r2SCAN meta-GGA run on LiNbO3-type magnesium metastannate, neutral vacancy on the O sublattice (VO), O-rich conditions finished: defect formation energy = 4.75 eV
r2SCAN meta-GGA run on BaO7Si2Zn2 (space group Cmcm), neutral vacancy on the Zn sublattice (VZn), Zn-rich conditions finished: defect formation energy = 7.25 eV